DFT results

DFT (PBEsol) predicts that the (110) surface of Rh5Pt3 (P4/mmm) (9.6 Å film) (remark: doubtful) has a density of states within about 0.2 eV of the Fermi energy of 1.715 states/eV per atom.